Computed values

compound; symmetry; measured; method; remark; energy of formation [eV/atom]
tetragonal niobium cobalt platinum silicide NbCoPtSi2; I-4m2; -; DFT (PBEsol); -; -0.57
hexagonal Ti5V intermetallic; P-62m; -; r2SCAN+rVV10; -; 0.08
orthorhombic TiNbNi intermetallic; Fmmm; -; optPBE-vdW; doubtful: it includes the strain energy of another functional's geometry; -0.25
monoclinic Cu2 Hg1 In2 S4 Se1; Cm; -; PET-OMAD-S (machine-learned potential); -; -0.42
tetragonal lutetium gallium aluminum nitride Lu3GaAlN5; I4mm; -; r2SCAN+rVV10; doubtful: it includes the strain energy of another functional's geometry; -1.45
hexagonal gallium aluminum telluride GaAlTe2; P-6m2; -; r2SCAN meta-GGA; doubtful: it includes the strain energy of another functional's geometry; -0.46
trigonal S2 Se3 Sn3 W1; P3m1; -; r2SCAN meta-GGA; doubtful: it includes the strain energy of another functional's geometry; -0.18
hexagonal barium strontium oxide Ba7SrO8; P-6m2; -; LAK; doubtful: it includes the strain energy of another functional's geometry; -2.78
tetragonal Al1 B1 In2 Sb4; P-42m; -; DFT (PBEsol); -; 0.16
trigonal Al3 As1 In1 P3; P3m1; -; DFT (PBEsol); -; -0.43
FeIr2Rh; I-4m2; -; r2SCAN meta-GGA; -; -0.10
AlB2-type HfB2; P6/mmm; formation enthalpy -336.1 kJ/mol (298 K); BEEF-vdW; -; -1.02
orthorhombic Sb1 Se1 Zn1; Pmn2_1; -; r2SCAN-L; doubtful: it includes the strain energy of another functional's geometry; -0.18
tetragonal VPd2Au intermetallic; P4/mmm; -; PET-OMAD-S (machine-learned potential); -; -0.22
monoclinic sodium lithium cadmium oxide NaLiCd3O4; Cm; -; r2SCAN meta-GGA; -; -1.36
half-Heusler ZnNiSb; -; -; r2SCAN meta-GGA; -; -0.24